First-principles data

r2SCAN+U+rVV10 gives MnPoI6 (space group P-31m) a hole effective mass in the ab plane of 1.5 mₑ and a hole effective mass along c of 6.7 mₑ.

DFT (r2SCAN) gives Pd4HfScSi2 (space group Amm2) an average interband ε₂ between 800 and 2500 nm of 25.

DFT (r2SCAN) gives CuHf4Ge4 (space group C2/m) a shear modulus of 78.4 GPa, a tensile modulus of 199 GPa, a Poisson's ratio ν of 0.27, a density of 11.3 g/cm^3, a B of 144 GPa and an elastic anisotropy (universal index) of 0.44.

r2SCAN+U gives Ni2AgK3F9 (space group C2/m) an electron effective mass for density of states calculations of 1.7 mₑ, an effective density of states in the conduction band at 300 K of 5.5e+19 cm⁻³, a separation between the lowest conduction band and the next one of the same spin of 3.67 eV, an effective mass (holes) of 2.2 mₑ, a m*_DOS,h of 4.8 mₑ and an effective DOS Nv (T = 300 K) of 2.7e+20 cm⁻³.

r2SCAN+rVV10 gives RuRb2Cl4F2 (space group C2/m) an energy separation to the next valence band of the same spin of 0.56 eV.

DFT (r2SCAN) gives Au3Ca7 (space group P6_3mc) a ρλ figure of merit along the worst transport axis of 29.5 ×10⁻¹⁶ Ω m².

DFT (r2SCAN) gives Cr2VSi6 (space group C222) a Fermi-level density of states of 0.25 per eV per atom.

DFT (r2SCAN) predicts that Zn5Ag4Cu (space group P4/mmm) has a real part of the dielectric constant at a wavelength of 633 nm of -11 and an imaginary part of the relative permittivity at 633 nm of 5.8.

DFT (r2SCAN) gives TiPtGa2 (space group P4/mmm) an electronic density of states N(EF) with SO coupling of 0.46 per eV per atom.

r2SCAN+U predicts that CoLa2RbO5 (space group P4/mbm) has a magnetization of 0.17 T.

hybrid DFT (HSE06) gives Ti2Ac2O5S2 (space group I4/mmm) a calculated energy gap of 2.01 eV.

DFT (r2SCAN) gives alpha-potassium alanate an electron effective mass for density of states calculations of 0.79 mₑ, an effective density of states in the conduction band at 300 K of 1.7e+19 cm⁻³, a CB1–CB2 separation of 0.20 eV, an effective mass (holes) of 2.1 mₑ, a m*_DOS,h of 5.2 mₑ and an effective DOS Nv (T = 300 K) of 3e+20 cm⁻³.